Simulation summary

Calculations on β-carborundum (under +3% shear between [001] and [110]) with DFT (PBE) yield a ⟨d_NN⟩ of 1.880 angstrom, a shortest bond length from Si to its first coordination sphere of 1.880 angstrom and a longest Si bond length in the first coordination shell of 1.914 angstrom.